Simulation summary

At the PBEsol on HSE06+D3(BJ) geometries level, an S vacancy (charge 0; 1.5 Å into the monolayer MoS2 from the interface; nearest its centre are S at 1.0 Å, Mo at 2.2 Å and S at 2.3 Å) in a stack of single-layer MoS2 with an amorphous SiO2 overlayer (remark: atoms' shifts narrowly missed their lab check; one small model of the interface; includes a wider rearrangement of the stack; atoms move off their sites) shows an initial-state S 2p binding-energy shift caused by the defect (mean over 2 atoms 4.5 Å from the defect's centre) of -0.03 eV and an initial-state Mo 3d binding-energy shift caused by the defect (one atom 4.5 Å from the defect's centre) of 0.00 eV.